First-principles data

1. neodymium orthoferrite (R3̄c): r²SCAN+U (remark: 4f levels left out) theoretical band gap 2.74 eV [measured: NdFeO3 (orthorhombic, Pnma): optical gap = 2.06 eV]
2. Al₂Fe₃ (I4₁/amd): r²SCAN volume 12.4 Å³ per atom